Computed values

Q: What does r2SCAN+rVV10 give for monoclinic (P21/c) HfO2 with In on 12.5% of the cation sites and Ta on 12.5% of the cation sites (stress-free, one quasi-random Hf24In4Ta4O64 cell)?
A: The monoclinic angle is 99.0 degrees and the volume per cation site is 34.15 Å³.

Task: estimate the r2SCAN+rVV10 result for monoclinic Hf0.5Zr0.5O2, space group P21/c (coherent with the (001) plane of the polar phase at -1% biaxial strain, in its own most stable orientation, one SQS supercell (Hf16Zr16O64)).
Answer: monoclinic angle 98.3 degrees, volume per cation site 34.01 Å³ and mean in-plane stress (positive if tensile) -5.2 GPa

Q: What does r2SCAN+rVV10 give for (La, P) co-doped monoclinic HfO2 (P21/c) with 9.38% La and 9.38% P on the cation sites (zero stress, one Hf26La3P3O64 special quasirandom structure (SQS))?
A: The monoclinic angle is 97.3 degrees and the volume per cation site is 35.68 Å³.